compound & space group & functional & isotropic Eliashberg T$_{c}$ [K] \\
\hline
Tc6RuRh & P-6m2 & isotropic Eliashberg theory in PBEsol & 5.3 \\
cubic YThRh$_{6}$H$_{2}$ & Fm$\bar{3}$m, No. 225 & isotropic Eliashberg theory in PBEsol & 0.2 \\
cubic Ti$_{2}$MoIr & Fm$\bar{3}$m, No. 225 & isotropic Eliashberg theory in PBEsol & 1.8 \\
hexagonal LaPdTl & P$\bar{6}$2m, No. 189 & isotropic Eliashberg theory in PBEsol & 1.9 \\
rhombohedral La$_{2}$SeI & R$\bar{3}$m, No. 166 & isotropic Eliashberg theory in PBEsol & 0.9 \\
ZrNiAl-type LaPtSn & - & isotropic Eliashberg theory in PBEsol & 0.0 \\
tetragonal ZrBeB & I4$_{1}$md, No. 109 & isotropic Eliashberg theory in PBEsol & 1.5 \\
AcIr3Al2 & P6/mmm & isotropic Eliashberg theory in PBEsol & 4.5 \\
trigonal Cu$_{2}$ZrS$_{4}$ & P$\bar{3}$m1, No. 164 & isotropic Eliashberg theory in PBEsol & 0.3 \\
rhombohedral La$_{2}$N & R$\bar{3}$m, No. 166 & isotropic Eliashberg theory in PBEsol & 1.2 \\
hexagonal RhPb & P6$_{3}$/mmc, No. 194 & isotropic Eliashberg theory in PBEsol & 0.0 \\
tetragonal ThNb$_{2}$Si$_{2}$C & P4/mmm, No. 123 & isotropic Eliashberg theory in PBEsol & 0.9 \\
D022 TiAl$_{3}$ & I4/mmm, No. 139 & isotropic Eliashberg theory in PBEsol & 0.0 \\
tetragonal NaAgIn$_{4}$Pb & P4/mmm, No. 123 & isotropic Eliashberg theory in PBEsol & 3.3 \\
Ti2MoAl & Fm-3m & isotropic Eliashberg theory in PBEsol & 0.5 \\
tetragonal NbMoN & P4/nmm, No. 129 & isotropic Eliashberg theory in PBEsol & 0.7 \\